formula	symmetry	case	theory	electron work function [eV]
InAuHf	No. 139	(110) surface, t_film = 4.8 Å	HSE12	4.2
SnPtSc₂	No. 123	(110) surface, t_film = 9.3 Å	r2SCAN	3.8